Computed values

Crystal; Symmetry; System; Method; Remark; Result
(2×2)-O/Ru(0001) (0.25 ML, hcp hollow); -; "surface Ru atom (bonded to 9 Ru, and to 2 C of the adsorbate; 1.0 Å below the adsorbate-free surface's top heavy atom) beside intact adsorbed hexafluorobutadiene, surface coverage 0.99 nm⁻²"; r²SCAN+rVV10; "at best metastable, as a reacted form is lower; a bond of the surface opens"; "smallest bond length d(Ru–Ru) 2.61 Å; largest bond length d(Ru–Ru) 2.78 Å; minimum substrate–adsorbate bond length d(Ru–C) 2.15 Å; largest Ru(surface)–C(adsorbate) bond distance 2.21 Å"
gaseous Zr(SH)2; -; name: bis(sulfanyl)zirconium; r²SCAN-D4//ωB97X-D3(BJ); "the singlet is spin-contaminated, so the true gap may differ much; a ground state's spin is unsure"; S–T gap E_singlet − E_triplet (without ZPVE) 0.14 eV
Zr(NEtMe)4 adsorbed on α-cristobalite SiO2(101) with 2.4 OSiMe3 and 2.4 OH per nm²; -; adsorbed without dissociation, 0.61/nm²; HSE06-D3//r²SCAN+rVV10; "not checked against measurements; one of several forms of this termination"; E_slab+ads − E_slab − E_ads,free -0.93 eV
reaction Ni(dmap)2* → Ni(CH3N(CH3)CH2C(CH3)O)(dmap)* + H* on Ni/Si-terminated NiSi(111); -; dmap: 1-dimethylamino-2-propoxide; r²SCAN+rVV10//rev-vdW-DF2; this method puts whole depositions too far uphill; energy of reaction with all species adsorbed separately -1.72 eV
Al(CH2CHCH2)Cl2(a) → AlCl2(a) + CH2CHCH2(a), CoAl(110), Al/Co termination; -; -; RPBE//rev-vdW-DF2; this method puts whole depositions too far uphill; energy of reaction with all species adsorbed separately -0.17 eV
reaction CH3CH(C)NCHCNCCH2* + O* → CH3CH(C)NCHCNCCH* + OH* on the Ni(111) surface; -; -; RPBE//rev-vdW-DF2; not checked against measurements; energy of reaction with all species adsorbed separately 0.00 eV
baddeleyite-type HfO2; -; aluminum–aluminum defect pair (Al(Hf)–Al(Hf)), net charge 0 e; r²SCAN; "such values missed their lab check, which had only other elements; the frozen core may make Hf's shifts 10 to 20% too large"; "Hf 4f binding energy shift relative to defect-free bulk in the initial-state approximation (single atom 3.3 Å from the defect centre) 0.07 eV; initial-state Hf 4f core-level shift (CLS) in binding energy vs. pristine bulk, mean over 2 atoms 5.0 Å from the defect centre -0.15 eV"
low-density amorphous InGaZnO4 (4.75 g/cm³); -; "O atom (of a hydroxyl; neighbours Zn at 2.09 Å (which has 4 O), Zn at 2.11 Å (4 O), In at 2.26 Å (6 O); H at 0.975 Å; 0.98 Å from the defect) at interstitial H (charge +1; as a hydroxyl; nearest metals Zn at 2.4 Å, In at 2.5 Å, Zn at 2.6 Å, Ga at 3.3 Å and Ga at 3.7 Å), broadening of 1 eV, energy axis shifted so the ZnO peak matches experiment"; r²SCAN with a full core hole; "not checked against measurements; a learned potential made the glass"; "O K-edge σ_abs at peak 1 of 3 1.46 Mb; absolute height of the 2nd of 3 peaks in the oxygen K-edge absorption spectrum 1.51 Mb; O K-edge XAS peak height (absolute cross section, 3rd of 3 peaks) 0.65 Mb"
amorphous indium gallium zinc oxide with an atomic ratio of In:Ga:Zn = 1:3:2; -; "Ga atom (bonded to 4 O; 3.27 Å from the defect) at interstitial H (charge +1; as a hydroxyl; nearest metals Zn at 2.4 Å, Zn at 2.5 Å, In at 2.6 Å, Zn at 2.7 Å and Zn at 3.0 Å)"; LAK on r²SCAN geometries; "such values missed their lab check; a learned potential made the glass"; ⁷¹Ga C_Q -9.5 MHz
amorphous In-Ga-Zn oxide (In:Ga:Zn = 2:1:2); -; "metal with a share of the trapped electrons at interstitial H (charge -1; with two electrons trapped on metals)"; LAK ΔSCF on r²SCAN geometries; "not checked against measurements; a learned potential made the glass; most sites may ionize in a larger cell; some sites aren't minima in HSE06; most sites include a lasting rearrangement of the glass; most sites are probably less stable than at charge +1"; 1σ scatter in ΔE_B(In 3d) over 19 sites where the atom is In 0.25 eV
wurtzite Al0.75Sc0.25N with B on 4.17% of the cation sites; -; stress-free, one quasi-random Al34Sc12B2N48 cell, single domain; LDA; the same calculation in r2SCAN+rVV10 missed its lab check; "d33 19.3 pm/V; d31 -7.1 pm/V; d15 -2.5 pm/V; clamped-film piezoelectric coefficient d33,f along c 10.85 pm/V"
AlZr2; I4/mcm; -; r²SCAN; not checked against measurements; "fraction of the Fermi surface area on open sheets 46 %; closed electron pocket share of the Fermi surface area 40 %; fraction of the total Fermi surface area in closed hole pockets 14 %"